DFT results

Compound; System; Theory; Remark; Result
yttrium–palladium neutral-atom pair in isolation; classical trajectories on the repulsive branch of the lowest potential curve found, at the stated c.m. energy; scalar-relativistic CCSD(T); not checked against measurements; "diffusion cross section at 100 eV 4.59 Å²; diffusion cross section at 300 eV 3.03 Å²; diffusion cross section at 1000 eV 1.76 Å²; diffusion cross section at 3000 eV 0.929 Å²"
lithium–antimony neutral-atom pair in isolation; classical trajectories on the repulsive branch of the lowest potential curve found, at the stated c.m. energy; scalar-relativistic MP2; not checked against measurements; "diffusion cross section at 100 eV 2.22 Å²; diffusion cross section at 300 eV 1.18 Å²; diffusion cross section at 1000 eV 0.490 Å²; diffusion cross section at 3000 eV 0.196 Å²"
niobium–silver neutral-atom pair in isolation; classical trajectories on the repulsive branch of the lowest potential curve found, at the stated c.m. energy; scalar-relativistic LDA; not checked against measurements; "diffusion cross section at 100 eV 4.75 Å²; diffusion cross section at 300 eV 3.08 Å²; diffusion cross section at 1000 eV 1.79 Å²; diffusion cross section at 3000 eV 0.966 Å²"
helium–argon neutral-atom pair in isolation; classical trajectories on the repulsive branch of the lowest potential curve found, at the stated c.m. energy; scalar-relativistic LDA; the same calculation in r2SCAN missed its lab check on noble gases' repulsion below 80 eV; "diffusion cross section at 100 eV 1.26 Å²; diffusion cross section at 300 eV 0.562 Å²; diffusion cross section at 1000 eV 0.190 Å²; diffusion cross section at 3000 eV 0.0552 Å²"
tellurium–mercury neutral-atom pair in isolation; classical trajectories on the repulsive branch of the lowest potential curve found, at the stated c.m. energy; scalar-relativistic MP2; not checked against measurements; "diffusion cross section at 100 eV 5.84 Å²; diffusion cross section at 300 eV 3.91 Å²"
an isolated pair of neutral Cu and Rh atoms; lowest electronic state found, classical scattering by the repulsive part of the potential, by centre-of-mass energy; scalar-relativistic CCSD(T); "not checked against measurements; less sure, as one determinant describes the pair poorly"; diffusion cross section at 3000 eV 0.773 Å²
titanium–rubidium neutral-atom pair in isolation; classical trajectories on the repulsive branch of the lowest potential curve found, at the stated c.m. energy; scalar-relativistic CCSD(T); "not checked against measurements; less sure, as one determinant describes the pair poorly"; "diffusion cross section at 100 eV 4.25 Å²; diffusion cross section at 300 eV 2.52 Å²; diffusion cross section at 1000 eV 1.27 Å²"
an isolated pair of neutral Mg and Cl atoms; lowest electronic state found, classical scattering by the repulsive part of the potential, by centre-of-mass energy; scalar-relativistic PBE0; not checked against measurements; "diffusion cross section at 100 eV 2.86 Å²; diffusion cross section at 300 eV 1.49 Å²; diffusion cross section at 1000 eV 0.686 Å²; diffusion cross section at 3000 eV 0.275 Å²"
zinc–rhenium neutral-atom pair in isolation; classical trajectories on the repulsive branch of the lowest potential curve found, at the stated c.m. energy; scalar-relativistic CCSD(T); "not checked against measurements; less sure, as one determinant describes the pair poorly"; diffusion cross section at 100 eV 4.44 Å²
rubidium–ruthenium neutral-atom pair in isolation; classical trajectories on the repulsive branch of the lowest potential curve found, at the stated c.m. energy; scalar-relativistic MP2; not checked against measurements; "diffusion cross section at 100 eV 4.64 Å²; diffusion cross section at 300 eV 3.01 Å²; diffusion cross section at 1000 eV 1.68 Å²; diffusion cross section at 3000 eV 0.873 Å²"
hydrogen–chlorine neutral-atom pair in isolation; classical trajectories on the repulsive branch of the lowest potential curve found, at the stated c.m. energy; scalar-relativistic CCSD(T); not checked against measurements; "diffusion cross section at 100 eV 0.731 Å²; diffusion cross section at 300 eV 0.298 Å²; diffusion cross section at 1000 eV 0.0834 Å²; diffusion cross section at 3000 eV 0.0216 Å²"
an isolated pair of neutral H and Ta atoms; lowest electronic state found, classical scattering by the repulsive part of the potential, by centre-of-mass energy; scalar-relativistic Hartree-Fock; not checked against measurements; "diffusion cross section at 100 eV 1.20 Å²; diffusion cross section at 300 eV 0.576 Å²; diffusion cross section at 1000 eV 0.223 Å²; diffusion cross section at 3000 eV 0.0826 Å²"
cobalt–yttrium neutral-atom pair in isolation; classical trajectories on the repulsive branch of the lowest potential curve found, at the stated c.m. energy; scalar-relativistic MP2; "not checked against measurements; less sure, as one determinant describes the pair poorly; far from CCSD(T), as second order isn't enough"; "diffusion cross section at 100 eV 3.53 Å²; diffusion cross section at 300 eV 2.33 Å²; diffusion cross section at 1000 eV 1.35 Å²; diffusion cross section at 3000 eV 0.702 Å²"
an isolated pair of neutral Ca and V atoms; lowest electronic state found, classical scattering by the repulsive part of the potential, by centre-of-mass energy; scalar-relativistic r2SCAN; not checked against measurements; "diffusion cross section at 100 eV 3.24 Å²; diffusion cross section at 300 eV 1.88 Å²; diffusion cross section at 1000 eV 0.965 Å²; diffusion cross section at 3000 eV 0.450 Å²"
an isolated pair of neutral N and Al atoms; lowest electronic state found, classical scattering by the repulsive part of the potential, by centre-of-mass energy; scalar-relativistic CCSD(T); not checked against measurements; "diffusion cross section at 100 eV 1.85 Å²; diffusion cross section at 300 eV 0.922 Å²; diffusion cross section at 1000 eV 0.392 Å²; diffusion cross section at 3000 eV 0.146 Å²"
chromium–gold neutral-atom pair in isolation; classical trajectories on the repulsive branch of the lowest potential curve found, at the stated c.m. energy; scalar-relativistic Hartree-Fock; not checked against measurements; "diffusion cross section at 100 eV 4.52 Å²; diffusion cross section at 300 eV 2.81 Å²; diffusion cross section at 1000 eV 1.59 Å²; diffusion cross section at 3000 eV 0.870 Å²"
an isolated pair of neutral B and Al atoms; lowest electronic state found, classical scattering by the repulsive part of the potential, by centre-of-mass energy; scalar-relativistic LDA; not checked against measurements; "diffusion cross section at 100 eV 1.65 Å²; diffusion cross section at 300 eV 0.802 Å²; diffusion cross section at 1000 eV 0.316 Å²; diffusion cross section at 3000 eV 0.105 Å²"
an isolated pair of neutral H and Mn atoms; lowest electronic state found, classical scattering by the repulsive part of the potential, by centre-of-mass energy; scalar-relativistic MP2; "not checked against measurements; less sure, as one determinant describes the pair poorly"; "diffusion cross section at 100 eV 0.765 Å²; diffusion cross section at 300 eV 0.353 Å²; diffusion cross section at 1000 eV 0.119 Å²; diffusion cross section at 3000 eV 0.0335 Å²"
fluorine–rhodium neutral-atom pair in isolation; classical trajectories on the repulsive branch of the lowest potential curve found, at the stated c.m. energy; scalar-relativistic CCSD(T); not checked against measurements; "diffusion cross section at 100 eV 2.77 Å²; diffusion cross section at 300 eV 1.67 Å²; diffusion cross section at 1000 eV 0.868 Å²; diffusion cross section at 3000 eV 0.404 Å²"
arsenic–lanthanum neutral-atom pair in isolation; classical trajectories on the repulsive branch of the lowest potential curve found, at the stated c.m. energy; scalar-relativistic r2SCAN; not checked against measurements; "diffusion cross section at 100 eV 5.20 Å²; diffusion cross section at 300 eV 3.21 Å²; diffusion cross section at 1000 eV 1.75 Å²; diffusion cross section at 3000 eV 0.921 Å²"
chromium–nickel neutral-atom pair in isolation; classical trajectories on the repulsive branch of the lowest potential curve found, at the stated c.m. energy; scalar-relativistic r2SCAN; not checked against measurements; "diffusion cross section at 100 eV 3.03 Å²; diffusion cross section at 300 eV 1.89 Å²; diffusion cross section at 1000 eV 1.02 Å²; diffusion cross section at 3000 eV 0.541 Å²"
an isolated pair of neutral F and Se atoms; lowest electronic state found, classical scattering by the repulsive part of the potential, by centre-of-mass energy; scalar-relativistic Hartree-Fock; not checked against measurements; "diffusion cross section at 100 eV 2.60 Å²; diffusion cross section at 300 eV 1.60 Å²; diffusion cross section at 1000 eV 0.756 Å²; diffusion cross section at 3000 eV 0.340 Å²"
an isolated pair of neutral O and Y atoms; lowest electronic state found, classical scattering by the repulsive part of the potential, by centre-of-mass energy; scalar-relativistic Hartree-Fock; not checked against measurements; "diffusion cross section at 100 eV 2.61 Å²; diffusion cross section at 300 eV 1.61 Å²; diffusion cross section at 1000 eV 0.783 Å²; diffusion cross section at 3000 eV 0.347 Å²"
an isolated pair of neutral Si and Hf atoms; lowest electronic state found, classical scattering by the repulsive part of the potential, by centre-of-mass energy; scalar-relativistic PBE0; not checked against measurements; "diffusion cross section at 100 eV 3.93 Å²; diffusion cross section at 300 eV 2.40 Å²; diffusion cross section at 1000 eV 1.23 Å²; diffusion cross section at 3000 eV 0.625 Å²"
fluorine–rhenium neutral-atom pair in isolation; classical trajectories on the repulsive branch of the lowest potential curve found, at the stated c.m. energy; scalar-relativistic CCSD(T); not checked against measurements; "diffusion cross section at 100 eV 2.90 Å²; diffusion cross section at 300 eV 1.82 Å²; diffusion cross section at 1000 eV 0.979 Å²; diffusion cross section at 3000 eV 0.485 Å²"
phosphorus–tellurium neutral-atom pair in isolation; classical trajectories on the repulsive branch of the lowest potential curve found, at the stated c.m. energy; scalar-relativistic CCSD(T); not checked against measurements; "diffusion cross section at 100 eV 4.36 Å²; diffusion cross section at 300 eV 2.55 Å²; diffusion cross section at 1000 eV 1.31 Å²"
an isolated pair of neutral H and Nb atoms; lowest electronic state found, classical scattering by the repulsive part of the potential, by centre-of-mass energy; scalar-relativistic ωB97M-V; not checked against measurements; "diffusion cross section at 100 eV 1.10 Å²; diffusion cross section at 300 eV 0.507 Å²; diffusion cross section at 1000 eV 0.168 Å²; diffusion cross section at 3000 eV 0.0531 Å²"
an isolated pair of neutral Ir and Bi atoms; lowest electronic state found, classical scattering by the repulsive part of the potential, by centre-of-mass energy; scalar-relativistic PBE0; not checked against measurements; "diffusion cross section at 100 eV 6.10 Å²; diffusion cross section at 300 eV 4.09 Å²; diffusion cross section at 1000 eV 2.41 Å²; diffusion cross section at 3000 eV 1.39 Å²"
an isolated pair of neutral V and Br atoms; lowest electronic state found, classical scattering by the repulsive part of the potential, by centre-of-mass energy; scalar-relativistic ωB97M-V; not checked against measurements; "diffusion cross section at 100 eV 3.97 Å²; diffusion cross section at 300 eV 2.42 Å²; diffusion cross section at 1000 eV 1.23 Å²; diffusion cross section at 3000 eV 0.603 Å²"
osmium–bismuth neutral-atom pair in isolation; classical trajectories on the repulsive branch of the lowest potential curve found, at the stated c.m. energy; scalar-relativistic PBE0; not checked against measurements; "diffusion cross section at 100 eV 6.10 Å²; diffusion cross section at 300 eV 4.05 Å²; diffusion cross section at 1000 eV 2.38 Å²; diffusion cross section at 3000 eV 1.38 Å²"
an isolated pair of neutral O and Hg atoms; lowest electronic state found, classical scattering by the repulsive part of the potential, by centre-of-mass energy; scalar-relativistic ωB97M-V; not checked against measurements; "diffusion cross section at 100 eV 3.12 Å²; diffusion cross section at 300 eV 1.90 Å²; diffusion cross section at 1000 eV 0.991 Å²; diffusion cross section at 3000 eV 0.480 Å²"
boron–tantalum neutral-atom pair in isolation; classical trajectories on the repulsive branch of the lowest potential curve found, at the stated c.m. energy; scalar-relativistic LDA; not checked against measurements; "diffusion cross section at 100 eV 2.45 Å²; diffusion cross section at 300 eV 1.45 Å²; diffusion cross section at 1000 eV 0.701 Å²; diffusion cross section at 3000 eV 0.320 Å²"